Computed values

Crystal & Symmetry & System & Functional & Largest spin moment on one atom [μB] \\
\hline
Rh2O3(II)-type Fe₂O₃ & Pbcn & Se_O defect (site 1 of 2), 1/24 substitution & DFT-HSE06 & 4.248 \\